the aqueous oxidation of the Si-C bond of Si(OSiH3)3-CH3 (a cluster model of a low-k organosilicate) by HO2⁻ (3 further explicit waters, etchant at 1 mol/L, multistep oxidation) was studied in ωB97M-V/SMD//B3LYP-D4 (remark: this method missed its lab check; the change with temperature is unreliable; probably too high, as this functional overestimates saddles with a long O-O bond), where its Gibbs energy barrier at 80 °C (largest rise from the reactants or any minimum reached first) equals 131.0 kJ/mol and its log10 of the Eyring rate per bond in s⁻¹ (80 °C, 1 mol/L of etchant) equals -6.5.
the aqueous cleavage of the Si-F bond of Si(OSiH3)3-F (a cluster model of fluorinated SiO2) by water (helped by NH4⁺) (3 further explicit waters, etchant at 1 mol/L, associative path) was studied in ωB97M-V/SMD//B3LYP-D4 (remark: this method missed its lab check; the change with temperature is unreliable), where its Gibbs energy barrier at 80 °C (largest rise from the reactants or any minimum reached first) equals 93.4 kJ/mol and its log10 of the Eyring rate per bond in s⁻¹ (80 °C, 1 mol/L of etchant) equals -1.0.
the aqueous cleavage of the Zr-O bond of Zr(OH)2F-OZr(OH)3 (a cluster model of ZrO2) by HF with H3O⁺ (3 further explicit waters, etchant at 1 mol/L, its parts already together, a path on which the metal first binds the new group) was studied in ωB97M-V/SMD//B3LYP-D4 (remark: this method missed its lab check; the change with temperature is unreliable; the metal has fewer neighbors than in many solids, so may react far more easily than its film; the metal may hold too few waters; ωB97M-V's barriers on metals are below measured ones; forms with a further bridge, which can be much lower, were left out), where its Gibbs energy barrier at 80 °C (largest rise from the reactants or any minimum reached first) equals 60.4 kJ/mol and its log10 of the Eyring rate per bond in s⁻¹ (80 °C, 1 mol/L of preassociated etchant) equals 3.9.
Within ωB97M-V/SMD//B3LYP-D4, H$_{2}$O$_{2}$-driven Ge–Si bond oxidation involving H$_{3}$O⁺ in aqueous medium for a cluster mimicking SiGe (GeH$_{2}$(SiH$_{3}$)-SiH$_{3}$) (3 further explicit waters, etchant at 1 mol/L, its parts already together, one-step oxidation) (remark: this method missed its lab check; the change with temperature is unreliable; probably too high, as this functional overestimates saddles with a long O-O bond; ωB97M-V's barriers for Ge and SiGe are far above those from measured etch rates) is found to have a Gibbs energy barrier at 80 °C (largest rise from the reactants or any minimum reached first) of 152.9 kJ/mol and a log10 of the Eyring rate per bond in s⁻¹ (80 °C, 1 mol/L of preassociated etchant) of -9.7.
Within ωB97M-V/SMD//B3LYP-D4, the Ti-O bond-breaking step in wet etching of TiO$_{2}$ (modeled by the Ti(OH)$_{2}$F-OTi(OH)$_{3}$ cluster) by liquid water (3 further explicit waters, in pure water, hydrolysis) (remark: this method missed its lab check; the change with temperature is unreliable; the metal has fewer neighbors than in many solids, so may react far more easily than its film; the metal may hold too few waters; ωB97M-V's barriers on metals are below measured ones; forms with a further bridge, which can be much lower, were left out) is found to have a Gibbs energy barrier at 80 °C (largest rise from the reactants or any minimum reached first) of 50.5 kJ/mol, a log10 of the Eyring rate per bond in s⁻¹ (80 °C, in pure water) of 5.4, a Gibbs energy barrier at 160 °C (largest rise from the reactants or any minimum reached first) of 66.6 kJ/mol and a log10 of the Eyring rate per bond in s⁻¹ (160 °C, in pure water) of 4.9.
the reaction of HCl with InCl$_{2}$(H$_{2}$O)–PH$_{2}$ (model compound for InP) that cleaves the In–P linkage in aqueous solution (3 further explicit waters, etchant at 1 mol/L, its parts already together, a path on which the metal first binds the new group) was studied in ωB97M-V/SMD//B3LYP-D4 (remark: this method missed its lab check; the change with temperature is unreliable; the metal has fewer neighbors than in many solids, so may react far more easily than its film; the metal may hold too few waters; ωB97M-V's barriers on metals are below measured ones), where its Gibbs energy barrier at 80 °C (largest rise from the reactants or any minimum reached first) equals 49.7 kJ/mol and its log10 of the Eyring rate per bond in s⁻¹ (80 °C, 1 mol/L of preassociated etchant) equals 5.5.
Within ωB97M-V/SMD//B3LYP-D4, the aqueous reaction Si(NH$_{2}$)F$_{2}$-NHSiH$_{3}$ + OH⁻ (Si–N scission, SiN_x cluster model) (3 further explicit waters, etchant at 1 mol/L, associative path) (remark: this method missed its lab check; the change with temperature is unreliable; ωB97M-V's Si-N barriers are far below those from measured etch rates) is found to have a Gibbs energy barrier at 80 °C (largest rise from the reactants or any minimum reached first) of 55.4 kJ/mol and a log10 of the Eyring rate per bond in s⁻¹ (80 °C, 1 mol/L of etchant) of 4.7.
Within ωB97M-V/SMD//B3LYP-D4, Si(SiH$_{3}$)$_{3}$-H + F⁻ (aqueous Si-H cleavage, Si cluster model) (3 further explicit waters, etchant at 1 mol/L, direct path with no adduct) (remark: this method missed its lab check; the change with temperature is unreliable) is found to have a Gibbs energy barrier at 80 °C (largest rise from the reactants or any minimum reached first) of 138.8 kJ/mol and a log10 of the Eyring rate per bond in s⁻¹ (80 °C, 1 mol/L of etchant) of -7.7.
the aqueous cleavage of the Si-C bond of Si(OSiH3)3-CH3 (a cluster model of a low-k organosilicate) by F⁻ (3 further explicit waters, etchant at 1 mol/L, associative path) was studied in ωB97M-V/SMD//B3LYP-D4 (remark: this method missed its lab check; the change with temperature is unreliable; B3LYP-D4 and ωB97M-V disagree, so the saddle may be misplaced), where its Gibbs energy barrier at 80 °C (largest rise from the reactants or any minimum reached first) equals 201.6 kJ/mol and its log10 of the Eyring rate per bond in s⁻¹ (80 °C, 1 mol/L of etchant) equals -16.9.
the aqueous cleavage of the Ge-O bond of Ge(OH)F2-OGe(OH)3 (a cluster model of GeO2) by HCl (3 further explicit waters, etchant at 1 mol/L, its parts already together, associative path) was studied in ωB97M-V/SMD//B3LYP-D4 (remark: this method missed its lab check; the change with temperature is unreliable), where its Gibbs energy barrier at 80 °C (largest rise from the reactants or any minimum reached first) equals 25.9 kJ/mol and its log10 of the Eyring rate per bond in s⁻¹ (80 °C, 1 mol/L of preassociated etchant) equals 9.0.
aqueous Si-N bond scission in Si(OH)$_{3}$-N(SiH$_{3}$)$_{2}$ (a cluster representing silicon nitride) by H$_{3}$PO$_{4}$ in the presence of H$_{3}$O⁺ (3 further explicit waters, etchant at 1 mol/L, its parts already together, associative path) was studied in ωB97M-V/SMD//B3LYP-D4 (remark: this method missed its lab check; the change with temperature is unreliable; ωB97M-V's Si-N barriers are far below those from measured etch rates), where its Gibbs energy barrier at 80 °C (largest rise from the reactants or any minimum reached first) equals 61.2 kJ/mol, its log10 of the Eyring rate per bond in s⁻¹ (80 °C, 1 mol/L of preassociated etchant) equals 3.8, its Gibbs energy barrier at 160 °C (largest rise from the reactants or any minimum reached first) equals 77.7 kJ/mol and its log10 of the Eyring rate per bond in s⁻¹ (160 °C, 1 mol/L of preassociated etchant) equals 3.6.
the reaction GeH$_{2}$(GeH$_{3}$)-GeH$_{3}$ + H$_{2}$F$_{3}$⁻ (Ge-Ge cleavage, aqueous, Ge cluster model) (3 further explicit waters, etchant at 1 mol/L, direct path with no adduct) was studied in ωB97M-V/SMD//B3LYP-D4 (remark: this method missed its lab check; the change with temperature is unreliable; ωB97M-V's barriers for Ge and SiGe are far above those from measured etch rates), where its Gibbs energy barrier at 80 °C (largest rise from the reactants or any minimum reached first) equals 157.3 kJ/mol and its log10 of the Eyring rate per bond in s⁻¹ (80 °C, 1 mol/L of etchant) equals -10.4.
the aqueous cleavage of the Si-O bond of Si(OH)2F-OSi(OH)3 (a cluster model of SiO2) by HF with acetic acid (3 further explicit waters, etchant at 1 mol/L, its parts already together, associative path) was studied in ωB97M-V/SMD//B3LYP-D4 (remark: this method missed its lab check; the change with temperature is unreliable), where its Gibbs energy barrier at 80 °C (largest rise from the reactants or any minimum reached first) equals 47.1 kJ/mol and its log10 of the Eyring rate per bond in s⁻¹ (80 °C, 1 mol/L of preassociated etchant) equals 5.9.
aqueous Ge-Si scission with HF$_{2}$⁻ as the etching species (Ge(SiH$_{3}$)(OH)$_{2}$-SiH$_{3}$ cluster for SiGe) (4 further explicit waters, etchant at 1 mol/L, direct path with no adduct) was studied in ωB97M-V/SMD//B3LYP-D4 (remark: this method missed its lab check; the change with temperature is unreliable; ωB97M-V's barriers for Ge and SiGe are far above those from measured etch rates), where its Gibbs energy barrier at 80 °C (largest rise from the reactants or any minimum reached first) equals 144.6 kJ/mol and its log10 of the Eyring rate per bond in s⁻¹ (80 °C, 1 mol/L of etchant) equals -8.5.
Within ωB97M-V/SMD//B3LYP-D4, Si-Si bond cleavage in SiH(OSiH$_{3}$)$_{2}$-SiH$_{3}$ (a cluster model of the native oxide on silicon) by HF$_{2}$⁻ in aqueous solution (3 further explicit waters, etchant at 1 mol/L, associative path) (remark: this method missed its lab check; the change with temperature is unreliable; rough, as its top isn't a saddle) is found to have a Gibbs energy barrier at 80 °C (largest rise from the reactants or any minimum reached first) of 65.8 kJ/mol and a log10 of the Eyring rate per bond in s⁻¹ (80 °C, 1 mol/L of etchant) of 3.1.
aqueous Si-Ge scission with OH⁻ as the etching species (Si(GeH$_{3}$)(OH)$_{2}$-GeH$_{3}$ cluster for SiGe) (3 further explicit waters, etchant at 1 mol/L, associative path) was studied in ωB97M-V/SMD//B3LYP-D4 (remark: this method missed its lab check; the change with temperature is unreliable; ωB97M-V's barriers for Ge and SiGe are far above those from measured etch rates), where its Gibbs energy barrier at 80 °C (largest rise from the reactants or any minimum reached first) equals 50.0 kJ/mol and its log10 of the Eyring rate per bond in s⁻¹ (80 °C, 1 mol/L of etchant) equals 5.5.